Calculated properties

We ran HSE06 + Boltzmann transport with a constant mean free path on hexagonal N6 Nb5 (P6_3/mcm, hexagonal) (cell and coordinates from the r²SCAN meta-GGA) (remark: the same calculation in r2SCAN missed its lab check; a component's sign depends on the scattering that is assumed) and found that its 295 K ordinary Hall coeff. (low field, B along a, − for electrons, + for holes) is -7.20 ×10⁻¹⁰ m³/C, its ordinary part of the weak-field Hall coefficient at 295 K for H//c (RH < 0 if electron-like) is 4.76 ×10⁻¹⁰ m³/C and its direction-averaged ordinary low-field Hall coefficient RH at 295 K (negative for electrons) is -3.21 ×10⁻¹⁰ m³/C. When the dissociative attachment of a free electron to PH2Cl (gas phase, products PHCl⁻ and H) is calculated with r2SCAN-D4//ωB97X-D3(BJ) (remark: not checked against measurements), the thermochemical onset at 0 K is 1.81 eV. When the reaction W(CH3NCH2)* → W* + CH3NCH2* on Si-terminated tetragonal WSi2(112) is calculated with harmonic transition-state theory on r2SCAN+rVV10//rev-vdW-DF2 (remark: the same calculation in rev-vdW-DF2 missed its lab check on barriers; an earlier saddle may be higher), the 200 °C forward rate constant, log10(k/s⁻¹) is -4.4, the 300 °C forward rate constant, log10(k/s⁻¹) is -1.3 and the 400 °C forward rate constant, log10(k/s⁻¹) is 0.9. When the Ne + Lu system (two neutral atoms in free space) (lowest-energy spin-unrestricted solution found) is calculated with scalar-relativistic r2SCAN, the net unpaired electron count at an internuclear distance of 0.25 Å is 1, the net unpaired electron count at an internuclear distance of 0.3 Å is 1, the net unpaired electron count at an internuclear distance of 0.35 Å is 1, the net unpaired electron count at an internuclear distance of 0.4 Å is 1, the net unpaired electron count at an internuclear distance of 0.45 Å is 1 and the net unpaired electron count at an internuclear distance of 0.5 Å is 1. We ran hybrid DFT (HSE06) on H_i-V_Si in alpha-quartz silica (charge -2, spin 1/2, about C1 symmetry, nucleus: O with 1 H at 1.40 Å and 1 Si at 1.55 Å, 2.77 Å from the atom with the most spin) and found that its principal component of A(¹⁷O) with the smallest absolute value is -2.79 MHz, its intermediate-magnitude principal value of the ¹⁷O hyperfine tensor is -2.86 MHz, its ¹⁷O principal hyperfine coupling constant (largest in magnitude) is -12.6 MHz and its core contribution to the ¹⁷O Fermi contact term is 2.34 MHz. We ran CCSD(T)//PBE0-D3(BJ) on the gas-phase reaction ZrF4 + H2S → ZrF3(SH) + HF (remark: not checked against measurements) and found that its enthalpy of reaction at 298 K is 89.6 kJ mol⁻¹. When a H_O center in cubic dysprosium oxide is calculated with hybrid DFT (HSE06), the nearest-neighbour H–Dy distance, charge state +1 is 2.33 Å, the off-center distance of the H dopant, charge state +1 is 0.02 Å, the nearest-neighbour H–Dy distance, charge state -1 is 2.28 Å and the off-center distance of the H dopant, charge state -1 is 2.31 Å. When (cyclopentadienyl)tris(dimethylamido)hafnium adsorbed on a full inhibitor layer of pyrrole (bound by pyrrole → C4H4N* + ½ H2; 4.7 per nm²) on clean tungsten (110) surface (1.48 nm² supercell, gas pressure 10 Pa) is calculated with transition-state theory on r2SCAN+rVV10 (remark: not checked against measurements; with estimated vibrations), the log10(θ) at adsorption-desorption equilibrium for the intact molecule, 250 °C, reactions ignored is -5.9. We ran unimolecular rate theory on ωB97M-V//PBE0-D3(BJ) on gaseous CH3NC(CH3)NCH2 (N2 bath gas at 100 Pa, reactant at 10 Pa) (remark: this method missed its lab check on main-group rates; faster routes may be missing) and found that its log k upper limit (base 10, k in s⁻¹) for total one-step unimolecular decomposition at 100 °C is -24.4, its log k upper limit (base 10, k in s⁻¹) for total one-step unimolecular decomposition at 200 °C is -15.1, its log k upper limit (base 10, k in s⁻¹) for total one-step unimolecular decomposition at 300 °C is -9.1, its log k upper limit (base 10, k in s⁻¹) for total one-step unimolecular decomposition at 400 °C is -4.8 and its temperature giving an upper bound of 0.01 s⁻¹ on the total first-order rate constant for one-step unimolecular decomposition is 490 °C. When gaseous SnMe(OH) (name: hydroxo(methyl)tin) is calculated with ωB97M-V//ωB97X-D3(BJ) (remark: not checked against measurements), the vertical ionization potential is 8.49 eV, the IP_ad is 8.23 eV, the EA_v is 0.44 eV, the adiabatic electron affinity (AEA) is 0.59 eV and the vertical detachment energy of the anion is 0.67 eV. We ran PBEsol on r2SCAN+rVV10 geometries on rutile TiO2 with 1 Y for Ti and 1 Ta for Ti in 16 formula units (lowest arrangement found, stress-free, space group Cm, the ideal rutile cell's axes a ≤ b) (remark: this method missed its lab check; the rutile cell can't hold a distortion that may lower it) and found that its a-axis high-frequency permittivity ε∞ is 6.97, its high-frequency dielectric constant along b is 6.97 and its optical-frequency dielectric constant for E ∥ c is 8.13. When O loss from MoOCl(OH)⁺ to give MoCl(OH)⁺ in the gas phase is calculated with ωB97M-V//ωB97X-D3(BJ) (remark: not checked against measurements), the ΔE of dissociation at 0 K is 5.76 eV.